DFT results

When monoclinic Ni4PdCoFe2 [C2/m, monoclinic] (uniaxial strain ε = -0.75% along [010]) is calculated with EAM (force field), the average volume per atom is 11.7 Å3/atom.